Hf3C2N (space group P-3m1); MACE-MPA-0 (machine-learned potential); compression modulus 273 GPa
tetragonal Mn4Ce4Si3Ge (space group I4mm); PBEsol; compression modulus 93 GPa